{"compound": "Pr2NiZrO6", "space_group": "P21/c", "method": "r²SCAN+U", "ΔHf [eV/atom]": -3.25}
{"compound": "Sr2LuNbO6 double perovskite", "method": "r²SCAN", "ΔHf [eV/atom]": -3.40}
{"compound": "FeCrVO7", "space_group": "Pm", "method": "GGA-PBE", "ΔHf [eV/atom]": -1.79}
{"compound": "Ni3Mn2O6", "space_group": "C2", "method": "r²SCAN+U", "ΔHf [eV/atom]": -1.53}